When N on O's site in amorphous In-Ga-Zn oxide (In:Ga:Zn = 3:1:2) (at an O site originally bonded to Ga at 1.95 Å, In at 2.08 Å, In at 2.19 Å, In at 2.27 Å) is calculated with HSE06 (relaxed in HSE06) (remark: a learned potential made the glass; not checked against measurements, and a related check on crystals missed; one site in one model), the effective correlation energy U_eff is -0.91 eV.

We ran hybrid DFT (HSE06) on N on O's site in amorphous InGaZnO4 of low density (4.75 g/cm³) (at an O site originally bonded to Ga at 1.88 Å, Zn at 2.01 Å, In at 2.26 Å, In at 2.45 Å) (remark: a learned potential made the glass; not checked against measurements, and a related check on crystals missed; a single hole may be bound too weakly; one site in one model) and found that its effective correlation energy U_eff is -0.71 eV.

When a substitutional nitrogen impurity (N_O) in amorphous In-Ga-Zn-O of composition In:Ga:Zn = 10:1:1 (parent site O, CN = 4: Ga (1.86 Å), In (2.18, 2.24, 2.28 Å)) is calculated with DFT (r2SCAN) (remark: a learned potential made the glass; not checked against measurements, and a related check on crystals missed; a single hole may be bound too weakly; one site in one model), the effective correlation energy U_eff is -0.22 eV.

We ran DFT (r2SCAN) on self-trapped holes (a peroxide at charge +2) in amorphous Ga-Zn oxide (Ga:Zn = 1:1) (on atoms within a few Å of an O site at the top of the valence band, originally bonded to Zn at 1.90 Å, Zn at 1.91 Å, Zn at 1.93 Å) (remark: a learned potential made the glass; not checked against measurements, and a related check on crystals missed; a single hole may be bound too weakly; one site in one model; the holes would rather be in the valence band) and found that its effective correlation energy U_eff is 0.08 eV.

We ran HSE06 (relaxed in HSE06) on a peroxo species hosting self-trapped holes (charge state +2) in amorphous In-Ga-Zn-O (cation composition 5:1:3) (on atoms within a few Å of an O site at the VBM, initial bond lengths O–Zn 1.89 Å and O–In 2.07, 2.24, 2.24 Å) (remark: a learned potential made the glass; not checked against measurements, and a related check on crystals missed; one site in one model; the glass itself moved as HSE06 relaxed it) and found that its effective correlation energy U_eff is -0.08 eV.

We ran DFT (r2SCAN) on a substitutional nitrogen impurity (N_O) in amorphous In-Ga-Zn-O of composition In:Ga:Zn = 1:4:1 (in place of an O atom that had three Ga nearest neighbors at 1.80, 1.81 and 2.03 Å) (remark: a learned potential made the glass; not checked against measurements, and a related check on crystals missed; a single hole may be bound too weakly; one site in one model; includes a lasting rearrangement of the glass) and found that its effective correlation energy U_eff is 0.37 eV.

When interstitial O in amorphous In2O3 (at a site where it rests at charge 0 as a peroxide ion, with O bonded to In at 2.24 Å, In at 2.37 Å, In at 2.47 Å, and O bonded to In at 2.28 Å, In at 2.29 Å, In at 2.31 Å) is calculated with DD-PBE0 (remark: a learned potential made the glass; not checked against measurements, and a related check on crystals missed; a single hole may be bound too weakly; one site in one model), the effective correlation energy U_eff is -0.63 eV.

We ran TASK on interstitial C near the interface of SiO<sub>2</sub> on the polar faces of 4H-SiC (0.7 Å into the 4H-SiC from interface 2, the C face, (000-1), of 4H-SiC against SiO2, bonded to 1 C + 3 Si at charge +2, bonded to 1 C + 1 H + 2 Si at charge -2) (remark: one site in one model; the same calculation in HSE06 missed its lab check) and found that its effective correlation energy U (negative for negative-U behavior), charge state +1 is 0.59 eV.

When an interstitial O2 molecule in amorphous In-Ga-Zn oxide (In:Ga:Zn = 3:1:1) (at a site beside a void where it rests at charge 0 as a triplet O2 molecule, with O bonded to no metal, and O bonded to no metal) is calculated with HSE06 (relaxed in HSE06) (remark: a learned potential made the glass; not checked against measurements, and a related check on crystals missed; one site in one model), the effective correlation energy U_eff is 0.04 eV.

We ran hybrid DFT (HSE06) on N on O's site in amorphous Ga2O3 (at an O site originally bonded to Ga at 1.82 Å, Ga at 1.87 Å, Ga at 2.16 Å) (remark: a learned potential made the glass; not checked against measurements, and a related check on crystals missed; a single hole may be bound too weakly; one site in one model) and found that its effective correlation energy U_eff is -0.27 eV.

We ran hybrid DFT (HSE06) on model 2 of the a-SiO<sub>2</sub>/a-InGaZnO<sub>4</sub> interface with a nearby oxygen vacancy (1.7 Å from interface 1 in a-SiO<sub>2</sub>, coordinated by 2 Si) (remark: one site in one model; a nearby site is lower; a lower state of another sort isn't counted; includes a wider rearrangement of the stack; not converged with the cell's size; this method missed its lab check) and found that its effective correlation energy U (negative for negative-U behavior), charge state +1 is -0.77 eV.

We ran DFT (r2SCAN) on a Si dangling bond (backed by three Si) near the interface of Si2N2O on Si(001) (1.0 Å into the Si from interface 2) (remark: one site in one model; the same calculation in HSE06 failed its lab check) and found that its effective correlation energy U (negative for negative-U behavior), charge state 0 is 0.95 eV.

When a substitutional nitrogen impurity (N_O) in amorphous In-Ga-Zn-O of composition In:Ga:Zn = 2:1:1 (O site, originally CN = 4 with r(Zn–O) = 1.92, 2.02 Å and r(In–O) = 2.09, 2.15 Å) is calculated with hybrid DFT (HSE06) (remark: a learned potential made the glass; not checked against measurements, and a related check on crystals missed; a single hole may be bound too weakly; one site in one model), the effective correlation energy U_eff is -0.53 eV.

We ran hybrid DFT (HSE06) on self-trapped holes (a peroxide at charge +2) in amorphous In-Ga oxide (In:Ga = 2:1) (on atoms within a few Å of an O site at the top of the valence band, originally bonded to Ga at 1.81 Å, In at 2.08 Å, In at 2.14 Å) (remark: a learned potential made the glass; not checked against measurements, and a related check on crystals missed; a single hole may be bound too weakly; one site in one model) and found that its effective correlation energy U_eff is -1.14 eV.

We ran HISS on an interface-adjacent O vacancy in the Al<sub>2</sub>O<sub>3</sub>/4H-SiC(0001) heterostructure (4H-SiC(000-1)/a-Al<sub>2</sub>O<sub>3</sub>, C face, interface 2, 3.1 Å into a-Al<sub>2</sub>O<sub>3</sub>, site coordinated by 3 Al) (remark: one site in one model; a nearby site is lower; a lower state of another sort isn't counted; a lower structure may be missing; the same calculation in HSE06 missed its lab check) and found that its effective correlation energy U (negative for negative-U behavior), charge state +1 is 0.62 eV.

We ran hybrid DFT (HSE06) on a Si dangling bond (backed by three Si, a centre of the Pb family) near the interface of Si(110) topped by SiO<sub>2</sub> and then HfO<sub>2</sub> (0.8 Å deep in Si, interface 1, top SiO<sub>2</sub>/Si(110) interface) (remark: one site in one model; this method failed its lab check) and found that its effective correlation energy U (negative for negative-U behavior), charge state 0 is 0.72 eV.

When an O vacancy near the interface of amorphous Al2O3 on amorphous InGaZn4O7 (0.7 Å into the amorphous Al2O3 from interface 1, at a site bonded to 2 Al + 1 Zn) is calculated with hybrid DFT (HSE06) (remark: one site in one model; includes a wider rearrangement of the stack; not converged with the cell's size; a lower structure may be missing; this method missed its lab check), the effective correlation energy U (negative for negative-U behavior), charge state +1 is -1.46 eV.

We ran DFT (r2SCAN) on a Si dangling bond (backed by three Si, a centre of the Pb family) near the interface of Si(110)/SiO<sub>2</sub> interface (0.9 Å from interface 2 on the Si side) (remark: one site in one model; the same calculation in HSE06 failed its lab check) and found that its effective correlation energy U (negative for negative-U behavior), charge state 0 is 0.94 eV.